Computed values

r²SCAN predicts that Hf$_{2}$Ti$_{2}$N$_{3}$(201) in C2/m, no. 12 has a workfunction of 3.41 eV.
r2SCAN, without spin-orbit coupling, over all directions gives HfZr$_{2}$N$_{4}$ in Pnma, no. 62 an average electron effective mass of 1.45 m_e.
the study of adsorption in HSE06+D4 (starting from r2SCAN's structures) predicts that HfNiBi(001) in Pmma, no. 51 has a hydrogen adsorption energy E$_{ads}$ at the HSE06-D4 level of 0.40 eV, an energy of adsorption of CO from the D4-corrected HSE06 hybrid functional of -0.12 eV and a HSE06-D4 adsorption energy of H relative to that of CO of 0.52 eV.
r²SCAN gives Co$_{13}$Au$_{2}$ in P$\bar{1}$, no. 2 a magnetization M of 1.70 μB/atom.